First-principles data

When Pd3Si2 in R-3m (+1.2% biaxial strain in the (0001) plane) is calculated with r2SCAN meta-GGA, the lowest optical phonon frequency at Γ (imaginary shown as negative) is 59.85 cm-1.
When Si7 Sn1 in Pmm2, No. 25 is calculated with B1WC, the calculated energy band gap is 0.96 eV.
We ran r2SCAN meta-GGA on Ge1 Hf1 O8 Si2 in Cmm2, No. 35 and found that its direction-averaged optical dielectric constant is 3.874 and its orientationally averaged refractive index in the long-wavelength limit is 1.968.
We ran r2SCAN meta-GGA on Al3 Cu2 Pd1 Sc2 Zr1 in Amm2, No. 38 and found that its e-ph coupling constant is 0.530 and its conduction-electron mean free path at room temperature is 3.044 nm.
When Hf1 O3 Sr1 in Cmcm, No. 63 is calculated with r²SCAN+D3(BJ)-ATM, the lowest optical phonon frequency at Γ (imaginary shown as negative) is 58.53 cm-1, the direction-averaged optical dielectric constant is 4.045 and the orientationally averaged refractive index in the long-wavelength limit is 2.011.
We ran DFT-LDA on Ca2 Mg1 S1 Te2 in Immm, No. 71 and found that its hole effective mass (harmonic mean over directions) is 0.642 mₑ.
When Cs3 S2 Se2 Ta1 in Fmm2, No. 42 (+2% (001) biaxial strain, out-of-plane dimension fixed) is calculated with HSE06 hybrid DFT (remark: without LO-TO splitting), the highest-frequency Γ mode without LO–TO splitting is 435 cm-1.
We ran DFT (PBEsol) on Au1 Ba1 Ga1 Sr1 in R3m, No. 160 and found that its elastic modulus C13 is 8.85 GPa, its elastic modulus C33 is 16.12 GPa, its elastic modulus C44 is 3.54 GPa, its unscreened plasma energy averaged over polarisation directions is 2.516 eV, its unscreened plasma energy in the basal plane is 2.628 eV and its Drude plasma energy ħω_p along the c axis is 2.277 eV.
We ran WC on Al1 As1 Ga3 N2 Sb1 in Pmm2, No. 25 (remark: doubtful: it includes the strain energy of another functional's geometry) and found that its E_mix (ref. Al4N2AsSb and Ga4N2AsSb, both Pmm2) is 20.79 meV atom⁻¹.
We ran MACE-MPA-0 (machine-learned potential) on B2 Co2 Mg1 in I4/mmm, No. 139 and found that its lowest optical phonon frequency at Γ (imaginary shown as negative) is 203.3 cm-1.
We ran HSE06 hybrid DFT on Br6 Sr1 Th1 in R-3, No. 148 (-2% isotropic strain within the (0001) plane) and found that its calculated energy band gap is 5.42 eV.
When As4 B1 Ga2 In1 in R3m, No. 160 (-1.6% isotropic strain within the (0001) plane) is calculated with PET-MAD-S 1.6 (machine-learned potential), the atomic volume is 21.2 Å³ per atom.
When MgZn2S3 in P3m1 is calculated with DFT (PBEsol) (remark: without LO-TO splitting), the highest-frequency Γ mode without LO–TO splitting is 380 cm-1.
We ran optB88-vdW on S3 Te1 W1 Zr1 in P3m1, No. 156 and found that its compression modulus is 40 GPa.
When Al1 Pd1 in P213, No. 198 (-1% isotropic strain within the (001) plane) is calculated with optB88-vdW, the atomic volume is 14.7 Å³ per atom.
We ran DFT (PBEsol) on NaHgSb in P4/nmm and found that its atomic volume is 27.2 Å³ per atom.